When an O atom (neighbours Ga at 1.85 Å (which has 3 O), Ga at 1.88 Å (4 O), Zn at 2.01 Å (4 O); 2.07 Å from the defect) at an O vacancy (charge +1; the missing O was bonded to 1 Ga and 3 Zn; nearest metals Ga at 1.6 Å, Zn at 2.3 Å, Zn at 2.4 Å, Zn at 2.5 Å and Ga at 3.5 Å) in amorphous GaZnO_x (Ga/Zn = 1/2) is calculated with HSE06 on r2SCAN geometries (remark: a learned potential made the glass; this form is never the stable one in HSE06), the local s spin magnetization inside the PAW sphere is 0.003 electrons and the p contribution to the atom's net spin in its projector augmented-wave (PAW) sphere is 0.043 electrons.

We ran r2SCAN on H interstitial in amorphous InGaZnO₄ (charge -1, with H bonded to In at 2.06 Å, In at 2.08 Å, and 2.32 Å from the nearest O) (remark: a learned potential made the glass; this method's wavenumbers just missed their lab check) and found that its frequency of the highest harmonic H mode is 1105 cm^-1 and its Bader atomic charge of H is -0.49 e.

We ran HSE06 on r2SCAN+rVV10 geometries on zinc blende Al₀.₆₇Sc₀.₃₃N doped with Ge on 18.8% of cation sites, charge-compensated by cation vacancies on 6.25% of cation sites (stress-free, one quasi-random Al20Sc16Ge9N48 cell) (remark: not checked against measurements) and found that its total energy relative to the wurtzite structure is 100.3 meV per formula unit.

When the point defect Ti_Hf in ferroelectric orthorhombic HfO₂ (net spin 1 μB at charge +1 and 0 μB at charge 0) is calculated with HISS (remark: the same atoms are lower as another defect), the ΔQ (+1/0) is 3.45 amu^½ Å and the largest atom displacement on changing charge state, +1/0 is 0.20 Å.

We ran HSE06 on Ga on Si's site in zinc-blende SiGe (F-43m) (an ordered alloy, in its lowest form at each charge) (remark: not checked against measurements) and found that its isotropic elastic dipole in charge state -1 with the Fermi level at the VBM (positive for lattice expansion) is 1.9 eV.

We ran HSE06 on r2SCAN geometries on an In atom (bonded to 6 O; 3.92 Å from the defect) at an O vacancy (charge +2; the missing O was bonded to 3 In; nearest metals In at 2.2 Å, In at 2.2 Å, In at 2.8 Å, In at 3.3 Å and In at 3.6 Å) in amorphous InZnO_x (In/Zn = 2/1) (remark: such values missed their lab check, which had only other elements; a learned potential made the glass; includes a lasting rearrangement of the glass) and found that its ¹¹⁵In C_Q is -275 MHz.

We ran ωB97M-V//r2SCAN+rVV10 on CoCp(CO)2 adsorbed on α-cristobalite SiO2(101) with 4.9 single silanols per nm² (coverage 0.61 per nm², intact) (remark: the same calculation in r2SCAN+rVV10 missed its lab check) and found that its E_ads (negative for stable adsorption) is -0.75 eV.

We ran ωB97M-V//ωB97X-D3(BJ) on the gas-phase dissociation Mo(NtBu)2Me2⁺ → Mo(NtBu)2Me⁺ + CH3 (remark: not checked against measurements) and found that its ΔE of dissociation at 0 K is 1.80 eV.

We ran optB88-vdW//rev-vdW-DF2 on CH₃C(CH)OH* on Ru(10-11) (remark: the same calculation in rev-vdW-DF2 missed its lab check) and found that its formation energy relative to CH₄(g), H₂O(g) and H₂(g) is 1.91 eV.

When the gas-phase electron-impact dissociative ionization RhCl + e⁻ → Rh⁺ + Cl + 2e⁻ is calculated with PBE0-D3(BJ)//ωB97X-D3(BJ) (remark: not checked against measurements; an atom's spin-orbit lowering may be too small), the thermodynamic threshold energy at 0 K is 11.04 eV.

We ran rev-vdW-DF2 on the bond scission of adsorbed Mo(OH)Cl₄ that gives MoOCl₄* and H* on molybdenum (110) (remark: this method missed its lab check; further bonds break past the saddle) and found that its activation energy from the adsorbed reactant is 0.83 eV.

We ran scalar-relativistic LDA on an isolated pair of neutral He and Kr atoms (lowest electronic state found, relative to the separate atoms) (remark: the same calculation in r2SCAN missed its lab check on noble gases' repulsion below 80 eV) and found that its two-body interaction energy at 0.07 Å separation is 8677.3 eV, its two-body interaction energy at 0.1 Å separation is 5086.2 eV, its two-body interaction energy at 0.125 Å separation is 3541.0 eV, its two-body interaction energy at 0.15 Å separation is 2572.1 eV, its two-body interaction energy at 0.2 Å separation is 1476.3 eV and its two-body interaction energy at 0.25 Å separation is 927.1 eV.

We ran transition-state theory on optB88-vdW//r2SCAN+rVV10 on the reaction [C4H9O3P]H* + Ru(EtCp)(dmpd) → [C4H9O3P]Ru(EtCp)* + Hdmpd (Ru(EtCp)(dmpd) = (2,4-dimethylpentadienyl)(ethylcyclopentadienyl)ruthenium) at a full inhibitor layer of butylphosphonic acid (bound by BuPO3H2 → PC4H10O3* + ½ H2; 5.6 per nm²) on clean TiN(100) surface (1.78 nm² cell, gas at 10 Pa) (remark: not checked against measurements; from a constrained structure, not a true saddle; its electronic state is in doubt; with estimated vibrations) and found that its Arrhenius activation energy for reaction from the adsorbed state (250 °C) is 8.70 eV and its log10 of the rate constant from the adsorbed state in s⁻¹ at 250 °C is -70.2.

When the reaction CF₃CHO(g) + e⁻ → CF₃(g) + HCO⁻(g) (parent molecule: trifluoroacetaldehyde) is calculated with r2SCAN-D4//ωB97X-D3(BJ) (remark: not checked against measurements), the thermodynamic threshold energy at 0 K is 3.01 eV.

We ran rev-vdW-DF2 on an ordered monolayer of the thiol C8H18S (R-SH → RS* + ½ H2, R = octyl) on bare Cu(111) substrate (5.21 molecules per nm², 2 per cell) (remark: not checked against measurements; without the metal adatoms that real thiolates bind) and found that its grafting energy per molecule from the vapour onto the ungrafted surface (favourable when negative) is -1.68 eV and its ΔE_rxn per unit area (vs uncoated surface + gas, negative if exothermic) is -8.8 eV/nm².

When the aqueous equilibrium [Ge(C2O4)(OH)2(H2O)2] ⇌ [Ge(C2O4)(OH)3(H2O)]⁻ + H⁺ (ligand, in any protonation state: oxalate) is calculated with LC-ωPBE-D3(BJ)/SMD//B3LYP-D4 with no outer waters and a literature proton hydration energy (remark: the same calculation in ωB97M-V/SMD missed its lab check; the method's mean absolute error on like measurements is 4.1 log units), the acid dissociation exponent at 25 °C is -2.0.

We ran CCSD(T)//ωB97X-D3(BJ) on the ligand-exchange pathway from SiCl(CH₃)₃ + Al(CH₃)₃ to Si(CH₃)₄ + Al(CH₃)₂Cl in the gas phase (remark: not checked against measurements) and found that its 298 K reaction enthalpy is -62.6 kJ/mol.

We ran rev-vdW-DF2//r2SCAN+rVV10 on SiH₂/β-Si₃N₄(0001) with 6.0 NH₂ and 6.0 NH per nm² (coverage 0.67 per nm², intact) (remark: not checked against measurements) and found that its E_ads (negative for stable adsorption) is -1.69 eV.

We ran RPBE ΔSCF on r2SCAN+rVV10 geometries on a surface Ir atom (bonded to 9 Ir, and to C of the adsorbate; 0.2 Å above the adsorbate-free surface's top heavy atom; one of 2 alike) beside the adsorbed product of the step W(CO)5* → W(CO)4* + CO* (earlier: W(CO)6 dissociates at its bond to CO) on adsorbate-free Ir(111) (coverage 0.98 per nm²) (remark: its lab check passed, but had no case like this; the product may have lower forms) and found that its Ir 4f7/2 core-level binding energy relative to E_F (calibrated against one experimental peak) is 61.06 eV and its Ir 4f7/2 relative binding energy (substrate line set to zero) is 0.25 eV.

We ran B3LYP-D4/C-PCM on the first transition state of In-As bond breaking in the aqueous etching of InAs by HF (modeled with the InCl₂(H₂O)-AsH₂ cluster) (3 further explicit waters, etchant at 1 mol/L, a path on which the metal first binds the new group; at this point: In-F forms and H transfer) and found that its r(In–As_leaving) is 2.599 Å, its imaginary frequency magnitude is 69 cm^-1, its r(In–F, forming) is 2.520 Å and its angle between the incoming and leaving groups at the reaction center is 85 °.

We ran LDA on Zr-doped wurtzite AlN with Zr on 6.25% of cation sites and charge-compensating vacancies on 2.08% of cation sites (stress-free, one quasi-random Al44Zr3N48 cell) (remark: the same calculation in r2SCAN+rVV10 missed its lab check) and found that its ε_∞,⊥ is 4.75 and its ε_zz^∞ (z ∥ c) is 5.00.

When defect complex of an oxygen vacancy and an added fluorine atom near the a-Al₂O₃/a-InGaZn₄O₇ heterointerface (5.2 Å into the amorphous Al2O3 from interface 1) is calculated with HSE06 (remark: one site in one model; a nearby site is lower; a lower state of another sort isn't counted; includes a wider rearrangement of the stack; a lower structure may be missing; not checked against measurements), the passivation reaction energy referenced to F₂ molecules, with the Fermi level at mid-gap of amorphous InGaZn₄O₇ (negative = exothermic) is -2.92 eV and the reaction energy of passivation by HF with release of 1/2 H₂, Fermi level at midgap of amorphous InGaZn₄O₇ (negative = exothermic) is -0.01 eV.

We ran DD-PBE0 on r2SCAN geometries on an extra Mo atom in hydrogenated amorphous carbon (a-C:H) with 36% H (Fermi level at mid-gap) (remark: not checked against measurements; the glass is a bond-switching model; no lower charge was tried; an electronic state is unsure) and found that its energetically favored charge state is 0.00 e.

We ran ωB97M-V//ωB97X-D3(BJ) on the gas-phase dissociative ionization e⁻ + InCl2(StBu) → InCl2 + StBu⁺ (rearranged) + 2 e⁻ (remark: not checked against measurements) and found that its thermodynamic threshold energy at 0 K is 9.24 eV.